First-principles data

Task: estimate the r²SCAN+rVV10 result for F-terminated MgO(111) (initial bridging fluorine coverage 13.1 nm⁻²) with 2.2 O per nm² exchanged for 2 F each (0.92 nm² surface cell) (remark: a rebuilt layer, which a real surface needn't reach; from a provisional projection).
Answer: ⟨ICOHP⟩ of F–Mg bonds for an added F atom bound to 4 Mg with at least one of them over 0.6 Å higher than itself -1.03 eV and average F-Mg bond order (ICOBI) for added F bonded to 4 Mg (at least one of them more than 0.6 Å above the F) 0.08